Calculated properties

crystal & symmetry & system & functional & remark & effective mass of electrons [m_0] & measured \\
\hline
Mo4SeTe7 & P3m1 & -2.4% biaxial strain in the (0001) plane & LDA & - & 0.41 & - \\
arsenious oxide (As$_{2}$O$_{3}$) & R3m & -3% [1-100] uniaxial strain, lateral dimensions fixed & SCAN+rVV10 & - & 1.18 & - \\
GaAlO$_{3}$ & C2/c & (001) plane strained biaxially by -0.8% & r2SCAN & - & 0.35 & - \\
C3H3BrN2S3 & P21/m & - & r2SCAN+D3(BJ)+SOC & doubtful & 3.54 & - \\
LiBGeS4 & I-4 & - & MS0 & - & 1.23 & - \\
51R-SiC & R3m & - & PBEsol & - & 0.48 & SiC (phase not stated): electron mass 0.6 m_e (mean value) \\
GaTlF$_{6}$ & R-3 & - & HSE06 & - & 0.54 & - \\
silver zinc iodide (Ag$_{2}$ZnI$_{4}$) & Aem2 & - & PBEsol & - & 0.22 & - \\
Sn$_{2}$Zr$_{2}$S$_{5}$Se$_{3}$ & P3m1 & - & TM & - & 0.59 & - \\
Bi$_{2}$BaO$_{4}$ & R-3m & - & vdW-DF2 & doubtful & 4.77 & - \\
C$_{8}$H$_{6}$Se$_{2}$ & P2$_{1}$/c & P = 1 GPa & rVV10 & doubtful: two programs disagree under rVV10 & 1.93 & - \\
GeClI & Pnma & in the SnClI lattice & rev-vdW-DF2 & - & 0.47 & - \\
Ga2IBr & C2/m & - & r2SCAN+D3(BJ) & doubtful & 0.16 & - \\
hydrogen chloride (HCl) & Pnma & - & TASK & - & 1.11 & - \\
Al$_{2}$Sc$_{3}$N$_{5}$ & I-4m2 & - & r2SCAN & - & 0.90 & - \\
C4H8N2O2Se & P-1 & -1.5% uniaxial strain along [010] & r2SCAN+D3(BJ) & doubtful & 3.79 & - \\